{"formula": "Se10Sn2TaTi2", "sg": "C2/m, #12", "case": "nanosheet, 2-layer-thick film", "xc": "rVV10", "workfunction [eV]": 5.59}
{"formula": "ordered Ga0.5Al0.5As", "sg": "P-3m1, #164", "case": "(11-20)-oriented surface, film 9.4 angstroms in thickness", "xc": "HSE06 hybrid DFT", "remark": "doubtful: the cell's symmetry or starting geometry may have kept it from a lower structure", "workfunction [eV]": 5.43}
{"formula": "Al3Ru4W", "sg": "I4/mmm, #139", "case": "(100)-oriented surface, film 4.2 angstroms in thickness", "xc": "HSE06 hybrid DFT", "workfunction [eV]": 4.68}
{"formula": "C2TaZr", "case": "film with its surfaces parallel to the (010) planes, ca. 9 Å thick, outermost tantalum exchanged for aluminum", "xc": "GAM", "workfunction [eV]": 4.02}
{"formula": "Cu5MgSc6", "sg": "Cmmm, #65", "case": "(010)-oriented surface, film 13.8 angstroms in thickness", "xc": "r2SCAN meta-GGA", "workfunction [eV]": 3.53}
{"formula": "Ag4Cu", "sg": "P4/mmm, #123", "case": "(110)-oriented surface, film 8.1 angstroms in thickness", "xc": "HSE06 hybrid DFT", "workfunction [eV]": 4.10}
{"formula": "IrNiScY", "sg": "F-43m, #216", "case": "(110)-oriented surface, film 4.6 angstroms in thickness", "xc": "DFT (PBEsol)", "workfunction [eV]": 3.15}
{"formula": "Ga3Hf3NiRh2", "sg": "P-62m, #189", "case": "(10-10)-oriented surface, film 18.4 angstroms in thickness", "xc": "r2SCAN meta-GGA", "workfunction [eV]": 4.04}
{"formula": "AlTa", "sg": "I41/amd, #141", "case": "(101)-oriented surface, film 10.7 angstroms in thickness", "xc": "SCAN+rVV10", "workfunction [eV]": 4.40}
{"formula": "Pd8SbSe2", "sg": "C2/m, #12", "case": "(100)-oriented surface, film 13.9 angstroms in thickness", "xc": "HISS", "workfunction [eV]": 4.95}
{"formula": "Ni3Rh", "sg": "I4/mmm, #139", "case": "(100)-oriented surface, film 7.1 angstroms in thickness", "xc": "HSEsol", "remark": "doubtful", "workfunction [eV]": 4.52}
{"formula": "CuGaIrZn", "sg": "I-4m2, #119", "case": "(100)-oriented surface, film 9.5 angstroms in thickness", "xc": "HSE06 hybrid DFT", "workfunction [eV]": 4.44}
{"formula": "HfPtNiIn", "sg": "F-43m", "case": "(110) surface, 6.8 Å film", "xc": "DFT (PBEsol)", "workfunction [eV]": 4.27}
{"formula": "Ni6SbTe2", "sg": "I4mm, #107", "case": "(100)-oriented surface, film 7.5 angstroms in thickness", "xc": "HSE12", "workfunction [eV]": 4.70}
{"formula": "Ni2P3Ti4", "sg": "Amm2, #38", "case": "(010)-oriented surface, film 16.1 angstroms in thickness", "xc": "r2SCAN meta-GGA", "remark": "doubtful: the smearing may have much effect on the result", "workfunction [eV]": 3.65}
{"formula": "Hf2Ta2NbC5", "sg": "I4/mmm", "case": "(110) surface, 9.0 Å film", "xc": "DFT (PBEsol)", "workfunction [eV]": 3.54}